Simulation summary

Pb3S2Se (space group No. 15), (010)-oriented surface, thickness t = 12.7 Å | optB86b-vdW | electron affinity: 3.73 eV
Nb3S8Ti (space group No. 164) | rev-vdW-DF2 | volume: 18.9 Å³/atom
AgNiO2 (silver nickelate) (space group No. 12), (100)-oriented surface, thickness t = 5.2 Å | HSE | theoretical band gap: 1.41 eV
Ag2LaPd4 (space group No. 139), substitutional In on the Ag site (In_Ag), substituted fraction x = 1/8 | MACE-MPA-0 (machine-learned potential) | substitution energy: -1.18 eV